Computed values

wurtzite AlN in P63mc, B on Al's site next to B on Al's site, charge +1, spin 1/2, about C1 symmetry, nucleus: Al with 4 N at 1.88 to 1.93 Å, 4.29 Å from the atom with the most spin | r2SCAN on HSE06 geometries (remark: the isotropic part lacks core polarization) | a_iso(²⁷Al): 17.7 MHz | axial part b of the aluminum-27 hyperfine interaction (A∥ = A_iso + 2b): 3.01 MHz